First-principles data

| formula | symmetry | theory | remark | result |
|---|---|---|---|---|
| Ag₂GeHgS₂Te₂ | C2 | r²SCAN+rVV10 and r²SCAN | signs depend on the cell's orientation | e34 coefficient -0.24 C/m²; e36 coefficient 0.32 C/m² |
| beryllium sulfide | P6₃mc | r²SCAN | signs depend on the cell's orientation | e15 coefficient 0.13 C/m²; e31 coefficient 0.13 C/m²; e33 coefficient -0.28 C/m² |
| half-Heusler BiGdNi | - | r²SCAN and HSE06 | signs depend on the cell's orientation | e14 coefficient 0.19 C/m² |
| niobium nitride | I4₁md | r²SCAN | signs depend on the cell's orientation | e15 coefficient -0.07 C/m²; e31 coefficient 0.69 C/m²; e33 coefficient -1.67 C/m² |
| CdGe₂Na₂S₆ | Cc | r²SCAN | signs depend on the cell's orientation | e31 coefficient 0.10 C/m²; e32 coefficient -0.04 C/m²; e33 coefficient 0.05 C/m²; e35 coefficient 0.25 C/m² |
| B₄InO₇ | Pmn2₁ | r²SCAN and HSE06 | signs depend on the cell's orientation | e15 coefficient 0.67 C/m²; e24 coefficient 1.75 C/m²; e31 coefficient 0.86 C/m²; e32 coefficient 1.22 C/m²; e33 coefficient 0.48 C/m² |
| Li₃Nb₄O₁₂ | P1 | r²SCAN and HSE06 | signs depend on the cell's orientation | e21 coefficient -2.16 C/m²; e22 coefficient 2.84 C/m²; e23 coefficient 0.15 C/m²; e24 coefficient -3.33 C/m²; e25 coefficient -0.36 C/m²; e26 coefficient -0.74 C/m² |
| Sr₂B₅O₉(OH)·H₂O | P1 | r²SCAN | signs depend on the cell's orientation | e21 coefficient -0.15 C/m²; e22 coefficient 0.18 C/m²; e23 coefficient 0.08 C/m²; e24 coefficient 0.07 C/m²; e25 coefficient 0.05 C/m²; e26 coefficient 0.05 C/m² |
| barium hexafluoroarsenate | P1 | r²SCAN+rVV10 and r²SCAN | signs depend on the cell's orientation | e31 coefficient -0.02 C/m²; e32 coefficient 0.01 C/m²; e33 coefficient -0.03 C/m²; e34 coefficient 0.00 C/m²; e35 coefficient 0.03 C/m²; e36 coefficient 0.00 C/m² |
| β-NaFeO2-type lithium thioindate | - | r²SCAN | signs depend on the cell's orientation | e15 coefficient -0.17 C/m²; e24 coefficient -0.14 C/m²; e31 coefficient -0.17 C/m²; e32 coefficient -0.21 C/m²; e33 coefficient 0.37 C/m² |
| GdInO3 | P63cm | GGA-PBEsol | signs depend on the cell's orientation | e15 coefficient 0.02 C/m²; e31 coefficient -0.06 C/m²; e33 coefficient 0.05 C/m² |
| F₈O₅Sb₆ | P1 | r²SCAN+rVV10 and r²SCAN | signs depend on the cell's orientation | e11 coefficient -1.00 C/m²; e12 coefficient -0.33 C/m²; e13 coefficient -0.30 C/m²; e14 coefficient -0.15 C/m²; e15 coefficient -0.52 C/m²; e16 coefficient -0.01 C/m² |
| 19H-SiC | P3m1 | r²SCAN | signs depend on the cell's orientation | e15 coefficient 0.02 C/m²; e22 coefficient -0.01 C/m²; e31 coefficient -0.02 C/m²; e33 coefficient 0.08 C/m² |
| SeTe | P1 | r²SCAN+rVV10 and r²SCAN | signs depend on the cell's orientation | e21 coefficient 0.12 C/m²; e22 coefficient 0.41 C/m²; e23 coefficient 0.16 C/m²; e24 coefficient -0.08 C/m²; e25 coefficient 0.04 C/m²; e26 coefficient 0.62 C/m² |
| zinc telluride | P6₃mc | r²SCAN+rVV10 and r²SCAN | signs depend on the cell's orientation | e15 coefficient 0.02 C/m²; e31 coefficient 0.02 C/m²; e33 coefficient -0.06 C/m² |
| IrNiO₆Sr₂ | P1 | r²SCAN+U and PBEsol+U | signs depend on the cell's orientation | e21 coefficient -0.05 C/m²; e22 coefficient 0.05 C/m²; e23 coefficient -0.05 C/m²; e24 coefficient 0.03 C/m²; e25 coefficient 0.08 C/m²; e26 coefficient -0.53 C/m² |
| γ-copper(I) bromide | - | r²SCAN | signs depend on the cell's orientation | e14 coefficient 0.28 C/m² |
| CoCu₃F₈ | P1 | r²SCAN+U and HSE06 | signs depend on the cell's orientation | e31 coefficient 0.12 C/m²; e32 coefficient 0.01 C/m²; e33 coefficient -0.24 C/m²; e34 coefficient -0.04 C/m²; e35 coefficient 0.00 C/m²; e36 coefficient -0.01 C/m² |
| Cu2ZnGeSe4 | I-4 | r²SCAN | signs depend on the cell's orientation | e14 coefficient 0.00 C/m²; e15 coefficient -0.05 C/m²; e31 coefficient -0.02 C/m²; e36 coefficient -0.04 C/m² |
| GeIn₂Li₂S₆ | Cc | r²SCAN | signs depend on the cell's orientation | e11 coefficient 0.16 C/m²; e12 coefficient -0.04 C/m²; e13 coefficient -0.03 C/m²; e15 coefficient 0.07 C/m²; e24 coefficient 0.15 C/m²; e26 coefficient -0.15 C/m² |
| O₈TiV₃ | Cc | r²SCAN+U and HSE06 | signs depend on the cell's orientation | e31 coefficient 0.16 C/m²; e32 coefficient -0.24 C/m²; e33 coefficient 0.36 C/m²; e35 coefficient -0.17 C/m² |
| MgSe₂Zn | Pmc2₁ | r²SCAN+rVV10 and r²SCAN | signs depend on the cell's orientation | e15 coefficient -0.14 C/m²; e24 coefficient -0.13 C/m²; e31 coefficient -0.14 C/m²; e32 coefficient -0.16 C/m²; e33 coefficient 0.26 C/m² |
| O₈V₂W | Cm | r²SCAN | signs depend on the cell's orientation | e11 coefficient 0.04 C/m²; e12 coefficient -0.14 C/m²; e13 coefficient -0.05 C/m²; e15 coefficient -0.26 C/m²; e24 coefficient -2.34 C/m²; e26 coefficient -0.02 C/m² |
| KP₂SbSe₆ | P2₁ | r²SCAN+rVV10 and r²SCAN | signs depend on the cell's orientation | e14 coefficient 0.07 C/m²; e16 coefficient -0.17 C/m²; e21 coefficient -0.27 C/m²; e22 coefficient -0.38 C/m²; e23 coefficient -0.17 C/m²; e25 coefficient 0.05 C/m² |
| SnV3O8 | P1 | PBEsol+U | signs depend on the cell's orientation | e31 coefficient -0.23 C/m²; e32 coefficient -0.71 C/m²; e33 coefficient -0.94 C/m²; e34 coefficient -0.23 C/m²; e35 coefficient 0.14 C/m²; e36 coefficient -0.37 C/m² |
| sodium trithiophosphate | Cmc2₁ | r²SCAN | signs depend on the cell's orientation | e15 coefficient 0.13 C/m²; e24 coefficient 0.13 C/m²; e31 coefficient 0.18 C/m²; e32 coefficient 0.15 C/m²; e33 coefficient -0.34 C/m² |
| Ba₂F₈Nb | Cm | r²SCAN and HSE06 | signs depend on the cell's orientation | e31 coefficient 0.12 C/m²; e32 coefficient 0.10 C/m²; e33 coefficient -0.22 C/m²; e35 coefficient 0.04 C/m² |
| FeIrLaO₆ | P312 | r²SCAN+U and HSE06 | signs depend on the cell's orientation | e14 coefficient -0.56 C/m²; e22 coefficient 0.07 C/m² |
| AgCdInS3 | Cm | r²SCAN+rVV10 and r²SCAN | signs depend on the cell's orientation | e11 coefficient 0.42 C/m²; e12 coefficient -0.16 C/m²; e13 coefficient -0.24 C/m²; e15 coefficient -0.15 C/m²; e24 coefficient 0.24 C/m²; e26 coefficient -0.15 C/m² |
| Ti(SO4)2 | R3 | r²SCAN | signs depend on the cell's orientation | e11 coefficient 0.19 C/m²; e14 coefficient -0.26 C/m²; e15 coefficient 0.04 C/m²; e22 coefficient -0.12 C/m²; e31 coefficient -0.06 C/m²; e33 coefficient 0.16 C/m² |
| Al₄P₆S₁₈ | C2 | r²SCAN+rVV10 and r²SCAN | signs depend on the cell's orientation | e14 coefficient -0.01 C/m²; e16 coefficient -0.10 C/m²; e21 coefficient -0.10 C/m²; e22 coefficient 0.10 C/m²; e23 coefficient 0.01 C/m²; e25 coefficient 0.01 C/m² |
| Cu₄La₄O₄S₃Se | P4mm | r²SCAN | signs depend on the cell's orientation | e15 coefficient 0.15 C/m²; e31 coefficient 0.08 C/m²; e33 coefficient 0.06 C/m² |